## RbAgS3, (001) film, about 10 Å thick (on the ordered crystal's own axes)
DFT-PBEsol results
conduction band minimum below the vacuum level: 3.3 eV

## K2MgGeS4 (space group I-42m), (100) surface, 11.4 Å film
WC results
conduction band minimum below the vacuum level: 3.2 eV

## AgCdGaTe3 (space group Cm), (010) surface, 6.7 Å film
WC results
conduction band minimum below the vacuum level: 3.7 eV

## tetragonal RbNbAsO₅Cl (space group P4/nmm), (1 0 0) slab, 10.0 Å thin film
HSE03 results
conduction band minimum below the vacuum level: 3.7 eV

## monoclinic MgCd₃SSe₃ (space group Cm), (0 1 0) slab, 4.2 Å thin film
hybrid DFT (HSE06) results
conduction band minimum below the vacuum level: 3.3 eV

## monoclinic Sr₅N₂S₂ (space group C2/m), (0 1 0) slab, 9.7 Å thin film
r2SCAN+D3(BJ)+SOC results
conduction band minimum below the vacuum level: 2.0 eV

## tetragonal AgIn₂PSe₂ (space group I4̄m2), (1 0 0) slab, 4.2 Å thin film
MS1 results
conduction band minimum below the vacuum level: 4.1 eV

## ordered Ga₀.₅Al₀.₅N, (010) surface slab, approximately 8 Å thick
hybrid DFT (HSE06) results
conduction band minimum below the vacuum level: 2.4 eV